Compound  Space group  Case  Method  Mean NN distance [Å]  Distance between the top and bottom atomic planes of the slab [Å]  Minimum interatomic distance [Å]
V2STe2  P-6m2  (11-20) slab, film 5.6 angstroms in thickness  PBEsol  2.376  4.267  2.126